At the r2SCAN with HSE06 band edges level, Co(Zn) in ZnInGaO4 in R3m (remark: such peaks were too low in GaN; this method missed its lab check on levels) shows a free-to-bound emission peak (radiative hole capture, initial q = 0) of 1.22 eV. At the PBE0-D3(BJ)//ωB97X-D3(BJ) level, the reactant complex of the gas-phase reaction Ru(chd)(CO)2 + Si(OH)2(OSiH3)2 → RuH(OSi(OH)(OSiH3)2)(chd)(CO)2 (singlet; second reactant: a molecular model of a geminal silanol; surface modeled: silica; chd: 1,3-cyclohexadiene) (remark: not checked against measurements) shows a H − H(separated reactants) at 298 K of -129.8 kJ mol⁻¹. At the transition-state theory on rev-vdW-DF2//r2SCAN+rVV10 level, HfCl4 adsorbed on a full inhibitor layer of 2,2,6,6-tetramethyl-3,5-heptanedione (enol) (bound by Hthd + OH* → C11H19O2* + H2O; 1.7 per nm²), less one molecule per cell, on amorphous HfO2 with 6.7 OH per nm² (1.19 nm² cell, gas at 10 Pa) (remark: not checked against measurements; one patch of a glass that a learned potential made; with estimated vibrations) shows a log10 of the equilibrium site occupancy (fraction of sites) by the intact molecule at 250 °C, neglecting reactions of 0.0. At the HSE06 on r2SCAN geometries level, an O atom (bonded to 2 Ga and 1 Zn; 3.21 Å from the defect) at an O vacancy (charge 0; the missing O was bonded to 3 Ga; nearest metals Ga at 1.5 Å, Ga at 1.7 Å, Ga at 2.7 Å, Zn at 3.1 Å and Zn at 3.2 Å) in amorphous Ga-Zn-O with Ga:Zn = 1:1 (remark: such values missed their lab check; a learned potential made the glass) shows a C_Q (e²qQ/h) of ¹⁷O of 5.04 MHz. At the r2SCAN + transition-state theory with a kT/h prefactor level, an O vacancy near the interface of amorphous HfO2 on amorphous InGaZnO4 (0.8 Å into the amorphous InGaZnO4 from interface 1, total charge +1, reaction: H in the O vacancy → the vacancy + H on a nearby anion) (remark: one path at one site in one model; may include a change elsewhere in the stack; not checked against measurements) shows a log10 of the zero-point-energy-corrected forward reaction frequency in Hz (s⁻¹) at 125 °C of 2.9, a log10 of the zero-point-energy-corrected forward reaction frequency in Hz (s⁻¹) at 400 °C of 7.2, a decadic logarithm of the ZPVE-corrected rate constant of the reverse reaction in s⁻¹ at 125 °C of 3.1 and a decadic logarithm of the ZPVE-corrected rate constant of the reverse reaction in s⁻¹ at 400 °C of 7.3. At the PBEsol on r2SCAN geometries level, Al(Hf) in HfN in Fm-3m (rich limits set by the pure elements or spontaneous vacancies, ignoring other compounds) (remark: not checked against measurements) shows a heat of solution of bulk aluminum at the Hf-rich limit of 1.85 eV and a heat of solution of bulk aluminum at the N-rich limit of -0.05 eV. According to optB88-vdW//rev-vdW-DF2, the reaction 3/10 Mo3Si(s) + MoCl5(g) → 19/10 MoCl2(s) + 3/10 SiCl4(g) (remark: this method missed its lab check, putting depositions too far uphill) has a ΔE_rxn (electronic) of -2.92 eV, a Gibbs reaction energy at 200 °C, all gases at 1 bar each of -2.00 eV, a Gibbs reaction energy at 300 °C, all gases at 1 bar each of -1.82 eV and a Gibbs reaction energy at 400 °C, all gases at 1 bar each of -1.64 eV. At the r2SCAN level, InP in F-43m (in tension along [100], other stresses relaxed) shows a [010] lateral strain at a longitudinal tensile strain of 15% of -4.2 %, a [010] lateral strain at a longitudinal tensile strain of 17.5% of -4.7 %, a [010] lateral strain at a longitudinal tensile strain of 20% of -5.1 %, a [010] lateral strain at a longitudinal tensile strain of 22.5% of -5.5 %, a [010] lateral strain at a longitudinal tensile strain of 25% of -5.8 % and a [010] lateral strain at a longitudinal tensile strain of 27.5% of -6.1 %. At the r2SCAN-D4/SMD//B3LYP-D4 with 12 explicit outer waters level, the aqueous equilibrium [TaO(OH)4(H2O)]⁻ + C6H6O2 ⇌ [TaO(C6H4O2)(OH)2(H2O)]⁻ + 2 H2O (ligand, in any protonation state: catecholate) (remark: not checked against measurements, and ωB97M-V/SMD's mean absolute error on binding constants is 1.8 log units) shows a log K at 25 °C of 8.8. At the ωB97M-V//ωB97X-D3(BJ) level, Ta(O)H⁻(g) → TaH⁻(g) + O(g) (remark: not checked against measurements) shows a fragmentation energy at 0 K of 8.47 eV. According to PBEsol, tetragonal (P42/nmc) Hf0.5Zr0.5O2 co-doped with 12.5 at.% Y and 12.5 at.% Ta (cation basis) (stress-free, one quasi-random Hf12Zr12Y4Ta4O64 cell) (remark: not checked against measurements) has a shortest cell edge in the pseudocubic setting of 5.088 Å, an intermediate pseudo-cubic cell parameter of 5.099 Å and a largest of the three pseudocubic cell lengths of 5.170 Å. At the rev-vdW-DF2//r2SCAN+rVV10 level, the reaction [C2H3O2]* + MoOF4 → F* + [C2H3O2]MoOF3 at a full inhibitor layer of acetic acid (bound by AcOH + OH* → C2H3O2* + H2O; 3.4 per nm²), less one molecule per cell, on amorphous SiO2 with 4.1 OH per nm² (1.45 nm² cell) (remark: not checked against measurements; from a constrained structure, not a true saddle; one patch of a glass that a learned potential made; the slab has a lower form) shows an apparent activation energy relative to the separated reactants of -0.22 eV and an activation barrier from the adsorbed state of 0.60 eV. At the RPBE at r2SCAN's lattice level, the N(i)–C(i) complex in 4H-SiC (4H polytype, charge -1, C1 symmetry, local vibrational mode: the highest of 7, shared by the defect's N and C) shows a harmonic vibrational frequency of 1293 cm^-1. At the r2SCAN+rVV10//rev-vdW-DF2 level, Al(CH3)2* + MoOF4* → Al(CH3)2F* + MoOF3* on Mo(110) (remark: the same calculation in rev-vdW-DF2 missed its lab check; only an estimate, as no saddle converged) shows an E_act vs. separately adsorbed reactants of 0.09 eV. According to LDA, rutile TiO2 with 1 Sc for Ti and 1 V for Ti in 8 formula units (lowest arrangement found, stress-free, space group P1, the ideal rutile cell's axes a ≤ b) (remark: the same calculation in r2SCAN+rVV10 missed its lab check; the cell is polar, so this may be a frozen ferroelectric's response; undoped rutile TiO2 comes out much too soft) has an a-axis soft-mode frequency of 211 cm^-1, a wavenumber of the soft transverse optical phonon polarised along b of 99 cm^-1, a c-axis soft-mode frequency of 195 cm^-1, a proportion of the ionic dielectric response along a arising from the soft phonon of 0.47, a relative weight of the soft mode in the phonon part of the permittivity (E ∥ b) of 0.12 and a c-axis soft-mode contribution normalized to the c-axis ionic dielectric constant of 0.22. At the B3LYP-D4/C-PCM level, the aqueous cleavage of the Si-O bond of Si(OSi(OH)3)2F-OSi(OH)3 (a cluster model of SiO2) by OH⁻ (3 further explicit waters, etchant at 1 mol/L, associative path) (remark: this method missed its lab check) shows a Gibbs free energy increase at 25 °C between the two points that define the ωB97M-V barrier of 71.5 kJ mol⁻¹. At the transition-state theory on ωB97M-V//r2SCAN+rVV10 with a CCSD(T) cluster correction level, the reaction GeCl4(g) + H* → GeCl3* + HCl(g) (exchange with a surface group; the two bonds swap partners) at a surface Si atom on Si(001)-2x1:H (2.36 nm² cell) (remark: not checked against measurements) shows a log10 of the number of barrier crossings per second per free site from the gas at 1 Torr, 400 °C of -8.8, a log10 of the number of barrier crossings per second per free site from the gas at 1 Torr, 600 °C of -6.1, a log10 of the number of barrier crossings per second per free site from the gas at 1 Torr, 800 °C of -4.3, a log10 of the number of barrier crossings per second per free site from the gas at 1 Torr, 1000 °C of -3.1, a log10(k/s⁻¹) from the adsorbed state at 400 °C of -0.5 and a log10(k/s⁻¹) from the adsorbed state at 600 °C of 2.7. According to harmonic transition-state theory on r2SCAN+rVV10//rev-vdW-DF2, ligand dissociation on Al/Sc-terminated Al3Sc(111) (*Al(N(CH3)2)(Cp) → *Al(Cp) + *N(CH3)2) (remark: the same calculation in rev-vdW-DF2 missed its lab check on barriers) has a log10 k_fwd (s⁻¹) at 200 °C of 5.1, a log10 k_fwd (s⁻¹) at 300 °C of 6.6, a log10 k_fwd (s⁻¹) at 400 °C of 7.7 and a log₁₀(k_−1/s⁻¹), reverse step, per site with θ = 1 for each reacting adsorbate, T = 300 °C of 7.5. At the ωB97M-V with measured sublimation enthalpies level, the reaction Ir(C2H4)2Cp(g) + 25/4 O2(g) → Ir(s) + 2 C2H4(g) + 5 CO2(g) + 5/2 H2O(g) (remark: this method missed its lab check) shows a reaction enthalpy at 298 K of -27.34 eV. According to HSE06 on r2SCAN geometries, an O atom (bonded to 2 In and 2 Zn; 2.80 Å from the defect) at an O vacancy holding one H (charge +1; as H on metal; the missing O was bonded to 2 In and 2 Zn; nearest metals In at 2.1 Å, Zn at 2.2 Å, Zn at 2.6 Å, In at 2.6 Å and Zn at 3.3 Å) in amorphous In-Zn-O with In:Zn = 2:1 (remark: such values missed their lab check; a learned potential made the glass) has a C_Q (e²qQ/h) of ¹⁷O of -2.69 MHz. At the DD-r2SCAN level, a vacancy of O next to a vacancy of O in wurtzite ZnO in P63mc (net spin 0 μB at charge +2 and 1 μB at charge +1) (remark: one charge is never the lowest (negative U); from an extrapolated curve; such values missed their lab check) shows an E_rel (q = +1, from the q = +2 geometry) of 1.04 eV and a Huang–Rhys factor S for relaxation in charge state +1 from the geometry of charge state +2 of 58. According to DD-RSH-CAM, K(Al) in zinc-blende AlAs in F-43m has a K–As nearest-neighbour bond length for charge -2 of 2.82 Å and a K displacement from the ideal lattice site, charge state -2 of 1.00 Å. At the transition-state theory on PBEsol level, a single Mo adatom on the Ru(0001) surface alloy with 25 at.% Mn in the outermost layer (remark: not checked against measurements; the added element's arrangement is assumed) shows a hopping rate per path in the easiest direction at 25 °C of 0.11 s⁻¹, a hopping rate per path in the easiest direction at 100 °C of 56 s⁻¹, a hopping rate per path in the easiest direction at 250 °C of 71000 s⁻¹ and a hopping rate per path in the easiest direction at 400 °C of 3.7e+06 s⁻¹. According to ωB97M-V/C-PCM//B3LYP-D4, Si–N bond cleavage by OH⁻ at Si(NH2)2-NH in the Si(NH2)2NH(SiH2NH)2 ring (silicon nitride cluster model) in aqueous solution (3 further explicit waters, etchant at 1 mol/L, associative path) (remark: this method missed its lab check; the change with temperature is unreliable; ωB97M-V's Si-N barriers are far below those from measured etch rates) has a base-10 logarithm of the per-bond Eyring rate in s⁻¹ at 80 °C and an etchant concentration of 1 mol L⁻¹ of -2.3. At the G0W0@r2SCAN + r2SCAN+rVV10 relaxation energies level, Y(W) in tungstenite (WS2) in P63/mmc (remark: a charge may not be stable; less sure for a partly filled d or f shell; a doubtful quasiparticle; not converged with the cell's size; not checked against measurements) shows a (2−/3−) thermodynamic transition level above the valence band edge of 1.63 eV. At the r2SCAN+rVV10 level, one Bi atom on free-standing graphene with a Stone-Wales defect (where it lands) shows a net Bader charge of Bi of 0.45 e, a Hirshfeld spin moment of Bi of 0.98 μ_B, a net spin moment of 1 μ_B and a shortest Bi-C distance of 2.39 Å. According to PBEsol + Landauer transport, the bcc Mo(110) / FeB-type TiSi(010) junction (listed from the bottom up, matched at 14:3 surface cells, strained by up to 1.6%, each crystal's close-packed rows turned from the last one's by 1°) (remark: the same calculation in r2SCAN missed its lab check on sharp joins of pure metals; an idealized interface; a lower structure may exist) has a specific resistance (resistance × area) of 4.87 fΩ m², a ⟨R⟩ for electrons impinging from the bottom Mo lead of 88.5 %, an average electron reflection probability on incidence from the upper TiSi of 46.2 % and a conductance per area from the Landauer formula of 0.1384 ×10¹⁵ S/m². According to r2SCAN on r2SCAN+rVV10 geometries, an Al atom (bonded to 4 C; one of 2 alike) of gaseous trimethylaluminium dimer (Al2Me6) (isolated molecule) has an initial-state Bader charge of Al (no core hole) of 2.29 e and a Bader charge of Al with the core hole (hole charge included) of 2.27 e. According to r2SCAN (VASP), Si on Ge's site at the coherent twin boundary on (111) in Ge in Fd-3m (charge 0) has a relaxation volume far from the fault of -3.2 Å3. At the r2SCAN level, an N DB with three Ga back bonds near the Si3N4/Al0.25Ga0.75N interfaces on the polar faces (0.9 Å into the Al0.25Ga0.75N from interface 2, the N face, (000-1), of Al0.25Ga0.75N against Si3N4, total charge +1, reaction: N-H + H on an anion → bare N + H2) (remark: one path at one site in one model; the end is hardly a minimum; only H's modes are counted; not checked against measurements) shows a zero-point energy correction to the forward activation energy, with hydrogen of -0.227 eV, a change in forward barrier height due to zero-point energy, deuterated of -0.161 eV, a zero-point shift of the backward barrier, protium of -0.016 eV, a ZPE correction to the reverse activation energy (D) of -0.011 eV, a ZPE(final state) − ZPE(initial state), H isotope of -0.212 eV and a reaction ZPE change, products minus reactants, with D of -0.150 eV. At the PBEsol level, wurtzite-structure Al0.67Sc0.33N with 6.25% cation-site occupancy by germanium and 2.08% charge-compensating metal-site vacancies (stress-free, one quasi-random Al28Sc16Ge3N48 cell, uniform polarization reversal through the layered hexagonal structure) (remark: not checked against measurements) shows a polarisation switching barrier of 70.9 meV per formula unit, an energy of the switched state relative to the initial state, with the dopant sites unchanged of -1.0 meV per formula unit and a half of the polarisation reversal 2P_s along the c-axis of 107.1 μC/cm2. At the r2SCAN + SOC level, PdTe2 in P-3m1 (r2SCAN structure) (remark: without dispersion, so weakly bound layers or chains may lie too far apart) shows a resistivity–mean free path product for transport along a, constant-λ approximation of 14.1 ×10⁻¹⁶ Ω m², a ρλ along the c axis at constant λ of 16.4 ×10⁻¹⁶ Ω m² and a product of bulk resistivity and electron mean free path ρ0λ (constant λ, conductivity averaged over directions) of 14.8 ×10⁻¹⁶ Ω m².